1. Al/F co-substituted polar orthorhombic HfO2, Al at 3.12% of the cation sublattice and F at 1.56% of the anion sublattice, fully relaxed, single Hf31AlO63F SQS: r2SCAN+rVV10 crystal density 10.348 g/cm^3, effective frequency of the polar lattice vibrations 310 cm⁻¹
2. wurtzite-type GaN with zinc substituted on 16.7% and zirconium on 16.7% of the cation sites, (0001) epitaxial film, 0% biaxial strain, alloy modeled by one Ga32Zn8Zr8N48 SQS: r2SCAN+rVV10 crystal density 5.969 g/cm^3, effective frequency of polar phonons polarized perpendicular to c 516 cm⁻¹, effective IR-active phonon frequency for E ∥ c 423 cm⁻¹
3. wurtzite AlN with Li on 4.17% of the cation sites and Si on 8.33% of the cation sites, stress-free, one quasi-random Al42Si4Li2N48 cell: r2SCAN+rVV10 crystal density 3.252 g/cm^3, effective frequency of polar phonons polarized perpendicular to c 673 cm⁻¹, effective IR-active phonon frequency for E ∥ c 616 cm⁻¹
4. solid ZnCl2, layered structure, space group P42/nmc, 2 formula units per primitive cell: rev-vdW-DF2 calculated density 3.122 g/cm^3, lattice constant a 3.681 Å, lattice constant c 10.700 Å, lowest Γ-point optical phonon wavenumber 37 cm⁻¹
5. tetragonal (P42/nmc) Hf0.5Zr0.5O2 with uncompensated vacancies on 3.12% of the O sites, clamped to the polar phase's (111) plane at +2% biaxial strain, in its own lowest orientation, one quasi-random Hf16Zr16O62 cell: r2SCAN+rVV10 (remark: the tetragonal cell is distorted, and is tetragonal only on average) crystal density 8.163 g/cm^3, effective frequency of the polar lattice vibrations 237 cm⁻¹
6. polar orthorhombic (Pca21) HfO2 with Ti on 25% of the cation sites, stress-free, one quasi-random Hf24Ti8O64 cell: r2SCAN+rVV10 crystal density 9.235 g/cm^3, effective frequency of the polar lattice vibrations 277 cm⁻¹
7. cubic TaN (Fm-3m, #225), Si randomly substituted for Ta, concentration 6% on the tantalum sublattice, 2.9 per 100 sites overall: DFT-PBEsol (remark: the perfect host distorts too) crystal density 14.9 g/cm^3, volume dilatation referred to a perfect lattice of as many sites (uncertain by no less than 0.5 percentage points) -1.1 %
8. manganese-doped ZrO2 in the polar Pca2_1 phase, Mn on 3.12% of cation sites with compensating V_O on 1.56% of O sites, fully relaxed, single Zr31MnO63 SQS: r2SCAN+rVV10 crystal density 5.952 g/cm^3, effective frequency of the polar lattice vibrations 304 cm⁻¹
9. tetragonal W2N (I41/amd, #141), Al randomly substituted for W, concentration 5% on the tungsten sublattice, 3.1 per 100 sites overall: DFT-PBEsol crystal density 17.2 g/cm^3, volume dilatation referred to a perfect lattice of as many sites (uncertain by no less than 0.5 percentage points) -0.3 %
10. structurally amorphous Al2Ca, melt-and-quench method: DFT-PBEsol (remark: a learned potential made the glass) volumetric mass density 2.24 g/cm^3, volume change from the Fd-3m crystal with as many atoms (uncertain by 0.5 points or more) 11.4 %
11. beryllium-doped Hf0.5Zr0.5O2 in the polar Pca2_1 phase, Be on 3.12% of cation sites with compensating V_O on 1.56% of O sites, (001) epitaxial film, 0% biaxial strain, alloy modeled by one Zr16Hf15BeO63 SQS: r2SCAN+rVV10 crystal density 7.970 g/cm^3, effective frequency of the polar lattice vibrations 309 cm⁻¹
12. tetragonal Al3Zr (I4/mmm, #139), O atoms dispersed at random in the lattice interstices, D0_23 structure, 12.0 defects per 100 lattice sites: DFT-PBEsol crystal density 4.11 g/cm^3, volume dilatation referred to a perfect lattice of as many sites (uncertain by no less than 0.5 percentage points) 6.3 %
13. monoclinic (P21/c) ZrO2 with Y on 6.25% of the cation sites and compensating vacancies on 1.56% of the O sites, clamped to the polar phase's (001) plane at +1% biaxial strain, in its own lowest orientation, one quasi-random Zr30Y2O63 cell: r2SCAN+rVV10 crystal density 5.717 g/cm^3, effective frequency of the polar lattice vibrations 337 cm⁻¹
14. polar orthorhombic (Pca21) Hf0.5Zr0.5O2 with Sc on 6.25% of the cation sites and compensating vacancies on 1.56% of the O sites, (001) film at -2% biaxial strain, one quasi-random Hf15Zr15Sc2O63 cell: r2SCAN+rVV10 crystal density 8.185 g/cm^3, effective frequency of the polar lattice vibrations 325 cm⁻¹
15. tetragonal (P42/nmc) ZrO2 with Pr on 6.25% of the cation sites and compensating vacancies on 1.56% of the O sites, stress-free, one quasi-random Zr30Pr2O63 cell: r2SCAN+rVV10 crystal density 6.123 g/cm^3, effective frequency of the polar lattice vibrations 204 cm⁻¹
16. monoclinic P21/c HfO2 co-doped with La (6.25%) and Mo (3.12%) on the cation sublattice, fully relaxed, single Hf29La2MoO64 SQS: r2SCAN+rVV10 crystal density 9.766 g/cm^3, effective frequency of the polar lattice vibrations 328 cm⁻¹